Calculated properties

crystal	case	theory	remark	ΔEB(Al 2p3/2) relative to the substrate line [eV]
bare α-Al2O3(1-102)	surface Al atom (bonded to 5 O, and to S of the adsorbate; 0.2 Å below the adsorbate-free surface's top heavy atom) beside intact adsorbed EtSH, coverage 0.82 per nm²	HSE06 ΔSCF on r2SCAN+rVV10 geometries	its lab check passed, but had no case like this; at best metastable, as a reacted form is lower	0.03
pristine AlN (10-10) facet	surface Al atom (bonded to 3 N, and to N of the adsorbate; level with the adsorbate-free surface's top heavy atom; Al-N 1.80 to 1.89 Å, Al-adsorbate N 2.00 Å; one of 3 alike) beside reacted Ta(NMe2)5 (split into C8H24N4Ta (on Al and N) and C2H6N (on Al)), adsorbate coverage of 0.59 per nm²	PBEsol ΔSCF on r2SCAN+rVV10 geometries	its lab check passed, but had no case like this; other products may be lower	0.13